{"compound": "rhombohedral RbCd₄P₂Bi", "space_group": "R3̄m", "method": "SOGGA", "formation energy [eV/atom]": -0.09}
{"compound": "monoclinic HfZr₂N", "space_group": "C2", "method": "r2SCAN", "formation energy [eV/atom]": -1.05}
{"compound": "rhombohedral Ag₃InSnBi", "space_group": "R3", "method": "HSE06", "formation energy [eV/atom]": 0.07}
{"compound": "trigonal InGa₃Al₂Sb₆", "space_group": "P3m1", "method": "PET-OMat-S (machine-learned potential)", "formation energy [eV/atom]": -0.12}
{"compound": "tetragonal SrFeN", "space_group": "P4/nmm", "method": "WC", "remark": "doubtful: it includes the strain energy of another functional's geometry", "formation energy [eV/atom]": -0.25}
{"compound": "GaAsO4", "space_group": "I41/amd", "measured": "GaAsO4 (P3121): formation enthalpy -240.6 kcal/mol (298 K)", "method": "r²SCAN+D4", "remark": "doubtful: it includes the strain energy of another functional's geometry", "formation energy [eV/atom]": -1.52}
{"compound": "tetragonal NbCuRhAl", "space_group": "P4mm", "method": "HSE06", "remark": "doubtful: it includes the strain energy of another functional's geometry", "formation energy [eV/atom]": -0.55}
{"compound": "monoclinic W₂Mo₂Te₇Se", "space_group": "Pm", "method": "rev-vdW-DF2", "formation energy [eV/atom]": -0.12}
{"compound": "tetragonal ScTiZn", "space_group": "P4/nmm", "method": "PBEsol", "formation energy [eV/atom]": -0.19}
{"compound": "monoclinic CoNi₂Si₃P₆", "space_group": "C2", "method": "LAK", "remark": "doubtful: it includes the strain energy of another functional's geometry", "formation energy [eV/atom]": -0.20}
{"compound": "YVS4", "space_group": "P-1", "method": "r²SCAN+D3(BJ)-ATM+SOC", "formation energy [eV/atom]": -1.53}
{"compound": "tetragonal SrLaRu₂Ge₂", "space_group": "P4mm", "method": "MS0", "formation energy [eV/atom]": -0.61}